{"formula": "amorphous In-Zn oxide (In:Zn = 1:1)", "case": "O atom (bonded to 2 In and 2 Zn; 3.36 Å from the defect) at interstitial H (charge -1; as a hydroxyl; nearest metals In at 2.2 Å, Zn at 2.3 Å, Zn at 2.3 Å, Zn at 2.5 Å and Zn at 2.8 Å)", "xc": "LAK on r2SCAN geometries", "remark": "such values missed their lab check; a learned potential made the glass; it may ionize in a larger cell; metals trap two of the electrons, and in HSE06 such forms are almost never as stable as charge +1", "¹⁷O quadrupole coupling C_Q (eQV_zz/h) [MHz]": 4.20}
{"formula": "amorphous indium gallium oxide with an atomic In:Ga ratio of 3:1", "case": "O atom (bonded to 4 In; 3.83 Å from the defect) at interstitial H (charge +1; as a hydroxyl; nearest metals In at 2.5 Å, In at 2.7 Å, In at 2.9 Å, In at 3.0 Å and In at 3.1 Å)", "xc": "HSE06 on r2SCAN geometries", "remark": "such values missed their lab check; a learned potential made the glass", "¹⁷O quadrupole coupling C_Q (eQV_zz/h) [MHz]": -1.45}
{"formula": "amorphous indium gallium oxide with an atomic In:Ga ratio of 1:2", "case": "O atom (bonded to 1 In and 2 Ga; 3.04 Å from the defect) at an O vacancy holding one H (charge +1; as H on metal; the missing O was bonded to 2 In and 1 Ga; nearest metals Ga at 1.9 Å, In at 2.7 Å, Ga at 3.0 Å, Ga at 3.2 Å and In at 3.2 Å)", "xc": "HSE06 on r2SCAN geometries", "remark": "such values missed their lab check; a learned potential made the glass", "¹⁷O quadrupole coupling C_Q (eQV_zz/h) [MHz]": 5.98}
{"formula": "amorphous In-Zn oxide (In:Zn = 1:5)", "case": "O atom (neighbours Zn at 1.92 Å (which has 4 O), Zn at 1.95 Å (3 O), Zn at 2.04 Å (4 O), Zn at 2.08 Å (4 O); 3.32 Å from the defect) at an O vacancy (charge 0; the missing O was bonded to 1 In and 3 Zn; nearest metals Zn at 1.7 Å, In at 1.8 Å, Zn at 2.1 Å, Zn at 2.2 Å and Zn at 3.2 Å)", "xc": "LAK on r2SCAN geometries", "remark": "such values missed their lab check; a learned potential made the glass; includes a lasting rearrangement of the glass", "¹⁷O quadrupole coupling C_Q (eQV_zz/h) [MHz]": 3.51, "electric field gradient asymmetry parameter": 0.12}
{"formula": "amorphous In-Zn oxide (In:Zn = 1:2)", "case": "O atom (bonded to 1 In and 3 Zn at 1.96 to 2.18 Å), defect-free, quenched sample 4", "xc": "r2SCAN with semicore states", "remark": "such values missed their lab check; a learned potential made the glass", "¹⁷O quadrupole coupling C_Q (eQV_zz/h) [MHz]": -2.14}
{"formula": "amorphous gallium zinc oxide with an atomic Ga:Zn ratio of 1:1", "case": "O atom (bonded to 3 Ga and 1 Zn; 3.43 Å from the defect) at interstitial H (charge +1; as a hydroxyl; nearest metals Ga at 2.4 Å, Ga at 2.4 Å, Zn at 2.5 Å, Zn at 2.6 Å and Zn at 2.9 Å)", "xc": "r²SCAN", "remark": "such values missed their lab check; a learned potential made the glass; the sign means little, as η is near 1", "¹⁷O quadrupole coupling C_Q (eQV_zz/h) [MHz]": 3.12, "electric field gradient asymmetry parameter": 0.99}
{"formula": "amorphous indium gallium zinc oxide with an atomic ratio of In:Ga:Zn = 5:1:6", "case": "O atom (bonded to 1 In and 3 Zn at 1.99 to 2.17 Å), undefected host, quenched structure no. 6", "xc": "r2SCAN with semicore states", "remark": "such values missed their lab check; a learned potential made the glass", "¹⁷O quadrupole coupling C_Q (eQV_zz/h) [MHz]": -5.10}
{"formula": "amorphous Ga-Zn oxide (Ga:Zn = 1:5)", "case": "O atom (bonded to 4 Zn; 3.18 Å from the defect) at an O vacancy holding two H (charge +2; as one H on metal and a hydroxyl; the missing O was bonded to 2 Ga and 1 Zn; nearest metals Ga at 1.7 Å, Zn at 2.0 Å, Ga at 2.9 Å, Zn at 3.0 Å and Ga at 3.3 Å)", "xc": "HSE06 on r2SCAN geometries", "remark": "such values missed their lab check; a learned potential made the glass", "¹⁷O quadrupole coupling C_Q (eQV_zz/h) [MHz]": 2.36}